Calculated properties

| crystal | case | theory | remark | zero-point correction to the adsorption energy before reaction [eV] |
|---|---|---|---|---|
| Si(111) terminated with one H per outermost Si atom | etch step (*Si)GeI3 + I2(g) → *SiI + GeI4(g) (I2 breaking the last Ge-Si back bond), 1.15 nm² cell | r2SCAN+rVV10 | crowded by its periodic images | 0.01 |